Computed values

## amorphous In-Ga mixed oxide with a molar In-to-Ga ratio of 1:1, O atom (neighbours Ga at 1.87 Å (which has 4 O), In at 2.00 Å (4 O), In at 2.25 Å (5 O); 2.16 Å from the defect) at an O vacancy (charge +2; the missing O was bonded to 3 In and 1 Ga; nearest metals In at 2.3 Å, Ga at 2.4 Å, In at 2.6 Å, In at 2.8 Å and In at 3.8 Å), convolved with a 1 eV broadening function, energies calibrated on the observed peak of ZnO
LAK with a full core hole on r²SCAN geometries results
remark: such values missed their lab check; a learned potential made the glass
E_peak (O K-edge XAS, peak 5 of 5): 546.3 eV